| Compound | Symmetry | System | Theory | Result |
|---|---|---|---|---|
| Mg₃ZnSi₂O₈ | P3̄m1, #164 | - | r²SCAN | atomic volume 10.4 Å³ per atom |
| Ga2SeTe2 | Imm2 | at 8 GPa | PET-MAD-S 1.6 (machine-learned potential) | direction-averaged lattice contribution to the thermal conductivity at 300 K 6.779 W m⁻¹ K⁻¹; average κ_L at 300 K (isotopically pure) 6.973 W m⁻¹ K⁻¹ |
| hexagonal lithium peroxide | - | under +4.5% shear between [0001] and [112̄0] | r2SCAN+D3(BJ)-ATM | lowest zone-center optical phonon frequency (negative if imaginary) 138.1 cm^-1; one-third of the trace of the high-frequency dielectric tensor 2.892; n_∞ (orientational average) 1.700 |
| Rb2NaIrO6 | Fm-3m | - | LDA | heat of formation -1.31 eV atom⁻¹ |
| Rb2TeBr6 | I4/m | - | B3PW91 | calculated min. direct gap 3.454 eV |
| LiNbPtCd | F4̄3m, #216 | - | PBEsol+DMFT | maximum long-time d-shell magnetic moment in the paramagnetic phase 0.061 μ_B; maximum short-time (τ = 0) d-shell moment 1.815 μ_B |
| Mg₂HgZn₂Te₅ | R3m, #160 | under +2.25% shear between [0001] and [112̄0] | r²SCAN | lowest zone-center optical phonon frequency (negative if imaginary) 17.26 cm^-1 |
| HfNi2B2 | I4/mmm | - | PBEsol | lowest zone-center optical phonon frequency (negative if imaginary) 162.2 cm^-1; ρ_ab (phonon-limited, 300 K) 19.57 micro-ohm cm; phonon-limited electrical resistivity ρ_c at 300 K 7.695 micro-ohm cm; electron-phonon coupling parameter 0.297; conduction-electron mean free path at 300 K 9.105 nm |